orthorhombic CsCu2Br3 in Cmcm, -3.6% biaxial strain in the (001) plane; revPBE; E_strain: 3.491 meV/atom; average in-plane normal stress (+ tensile, − compressive): -0.398 GPa
tetragonal BaLaCo2O6 in P4/mmm, +1% biaxial strain in the (001) plane; MACE-MPA-0 (machine-learned potential); E_strain: 0.868 meV/atom; average in-plane normal stress (+ tensile, − compressive): 1.106 GPa